1. Sr4ZnCdAs4 in Cm: GGA-PBEsol average first-shell bond length around the Sr site 3.174 Å
2. AsBiMg₂Sb₂Sr₄ in Pm: GGA-PBEsol average first-shell bond length around the Sr site 3.524 Å
3. GeO₆SiSr₂ in P2₁, at the lattice parameters of Ba₂SiGeO₆: GGA-PBEsol average first-shell bond length around the Sr site 2.794 Å
4. OSr in P6₃mc, at the lattice parameters of BaO: r²SCAN average first-shell bond length around the Sr site 2.626 Å